First-principles data

r²SCAN gives Mo (Im-3m, cubic) (in compression along [110], other stresses relaxed) a distance between the Mo-Mo neighbours that the load stretches most (at 0% compressive strain) of 3.151 Å, a distance between the Mo-Mo neighbours that the load stretches most (at 0.8% compressive strain) of 3.156 Å, a distance between the Mo-Mo neighbours that the load stretches most (at 2% compressive strain) of 3.164 Å, a distance between the Mo-Mo neighbours that the load stretches most (at 4% compressive strain) of 3.181 Å, a distance between the Mo-Mo neighbours that the load stretches most (at 6% compressive strain) of 3.202 Å and a distance between the Mo-Mo neighbours that the load stretches most (at 8% compressive strain) of 3.228 Å.